Simulation summary

DFT-r2SCAN gives YSc4Zn5 (P4/mmm) a Bader volume averaged over Y sites of 17.2 Å³, a Bader volume averaged over Sc sites of 12.4 Å³ and a Bader volume averaged over Zn sites of 25.2 Å³. DFT-r2SCAN gives Zr₃Ge (I4̄) a Bader volume averaged over Zr sites of 19.7 Å³ and a Bader volume averaged over Ge sites of 25.7 Å³.